{"formula": "planar-constrained hexagonal h-Al0.75Sc0.25N doped with Zr on 6.25% of cation sites and charge-balanced by 2.08% cation vacancies", "case": "wz (0001) in-plane lattice, ε∥ = -2%, 1 SQS, Al32Sc12Zr3N48", "xc": "DFT (LDA)", "remark": "not checked against measurements", "a lattice parameter [Å]": 3.195, "c-axis length [Å]": 4.528}
{"formula": "calcium and silicon co-doped AlN, hexagonal BN-like polymorph with planarity enforced, 16.7% and 16.7% of cation sites respectively", "case": "wz (0001) in-plane lattice, ε∥ = -2%, 1 SQS, Al32Ca8Si8N48", "xc": "r²SCAN+rVV10", "remark": "not checked against measurements", "a lattice parameter [Å]": 3.117, "c-axis length [Å]": 5.170}
{"formula": "(Dy + Ta)-doped rutile TiO2 (16-f.u. cell, Ti sites substituted with 1 Dy and 1 Ta)", "case": "lowest-energy configuration found, relaxed to zero stress, space group Cm, parent rutile axes with a ≤ b", "xc": "DFT (LDA)", "remark": "not checked against measurements; the rutile cell can't hold a distortion that may lower it", "unit cell parameter a [Å]": 4.584, "unit cell parameter b [Å]": 4.584, "cell length c [Å]": 2.965, "Vf.u. [Å3]": 31.15, "largest departure of a unit-cell angle from 90° [°]": 0.4}
{"formula": "CoAl", "sg": "Pm-3m", "case": "under a constant hydrostatic pressure of 4 GPa", "experimental value": "CoAl (CsCl type, Pm-3m) at ambient pressure: a = 2.86 Å", "xc": "DFT (r2SCAN)", "unit-cell parameter a [Å]": 2.802}
{"formula": "sphalerite-type BeO with Zn occupying 50% of the cation sublattice", "case": "zero pressure, one Be24Zn24O48 SQS", "xc": "DFT (r2SCAN)", "remark": "not checked against measurements", "a lattice parameter [Å]": 4.173}
{"formula": "wurtzite ZnS alloyed with Mg at 4.17% of the cation sites", "case": "zero pressure, one Zn46Mg2S48 SQS", "xc": "DFT (LDA)", "remark": "not checked against measurements", "a lattice parameter [Å]": 3.748, "c-axis length [Å]": 6.156}
{"formula": "ZB GaN containing 6.25% zinc and 2.08% tungsten (cation basis)", "case": "zero pressure, one Ga44Zn3WN48 SQS", "xc": "r²SCAN+rVV10", "remark": "not checked against measurements", "a lattice parameter [Å]": 4.502}
{"formula": "calcium and hafnium co-doped AlN, hexagonal BN-like polymorph with planarity enforced, 8.33% and 8.33% of cation sites respectively", "case": "wz (0001) in-plane lattice, ε∥ = 0%, 1 SQS, Al40Ca4Hf4N48", "xc": "r²SCAN+rVV10", "remark": "not checked against measurements", "a lattice parameter [Å]": 3.203, "c-axis length [Å]": 4.541}
{"formula": "ZB GaN containing 25% zinc and 25% germanium (cation basis)", "case": "zero pressure, one Ga24Zn12Ge12N48 SQS", "xc": "DFT (LDA)", "remark": "not checked against measurements", "a lattice parameter [Å]": 4.461}
{"formula": "polar orthorhombic Hf0.5Zr0.5O2 (space group Pca2_1) with 12.5% of the cations replaced by Sc and 6.25% by W", "case": "zero pressure, one Hf13Zr13Sc4W2O64 SQS", "xc": "r²SCAN+rVV10", "remark": "not checked against measurements", "a lattice parameter [Å]": 5.247, "b-axis lattice parameter [Å]": 5.021, "c-axis length [Å]": 5.052}
{"formula": "layered hexagonal (held flat) GaN with Mg on 16.7% of the cation sites and Hf on 16.7% of the cation sites", "case": "clamped to the wurtzite phase's (0001) plane at 0% biaxial strain, one quasi-random Ga32Mg8Hf8N48 cell", "xc": "DFT (LDA)", "remark": "not checked against measurements", "a lattice parameter [Å]": 3.252, "c-axis length [Å]": 4.827}
{"formula": "AlN:Si,C (layered hexagonal, planarity enforced, Si = 8.33% of cations, C = 8.33% of anions)", "case": "zero pressure, one Al44Si4C4N44 SQS", "xc": "DFT (PBEsol)", "remark": "not checked against measurements", "a lattice parameter [Å]": 3.290, "c-axis length [Å]": 4.187}